Computed values

## InGaZnO4 in the amorphous phase, O atom (bonded to 2 In and 1 Zn; 3.92 Å from the defect) at interstitial H (charge +1; as a hydroxyl; nearest metals In at 2.5 Å, In at 2.7 Å, Ga at 2.7 Å, Ga at 2.9 Å and In at 3.1 Å)
LAK on r2SCAN geometries results
remark: such values missed their lab check; a learned potential made the glass
electric quadrupole coupling constant C_Q of the O-17 nucleus: 5.31 MHz